First-principles data

L10 PtPd (P4/mmm, tetragonal) by GGA-PBEsol → average volume per atom 14.8 Å³ per atom